Compound & Space group & Case & Method & Remark & IP [eV] \\
\hline
tetragonal SrGaAlS4 (100) & P4/nbm & 11.0 Å slab & DFT (PBEsol) & - & 6.4 \\
rhombohedral potassium sulfhydrate (11-20) & R3m & 12.3 Å slab & HISS & - & 5.9 \\
monoclinic Ti2SnPtSe8 & C2/m & 2D sheet, layer number N = 1 & rVV10 & - & 5.5 \\
hexagonal BeZn2STe2 (10-10) & P6_3mc & 6.9 Å slab & DFT (PBEsol) & - & 5.1 \\
tetragonal Tl2CdGeSe4 (001) & I-42m & 6.7 Å slab & sX-LDA & - & 5.8 \\
rhombohedral Li2TeI6 & R-3 & 2D sheet, layer number N = 1 & DFT-LDA & - & 6.5 \\
tetragonal Cu2AlBSe4 (100) & I-4 & 13.4 Å slab & r2SCAN+D3(BJ) & - & 5.7 \\
RbNaMgO2 & - & (001) slab, ~9 Å thick, indexed on the ordered crystal's axes, outermost Rb replaced by Tl & hybrid DFT (HSE06) & - & 4.8 \\
trigonal CsSrBiBr6 (11-20) & P312 & 7.6 Å slab & DFT (r2SCAN) & - & 6.6 \\
trigonal LaH2I & P-3m1 & 2D sheet, 2L & r2SCAN+D3(BJ) & - & 6.3 \\
FrTlCl3 & - & (110) film, about 8 Å thick, with F for the outermost Cl & DFT (PBEsol) & - & 6.0 \\
trigonal AlAsSiS & P3m1 & 2D sheet, 2L & HSEsol & doubtful & 6.3 \\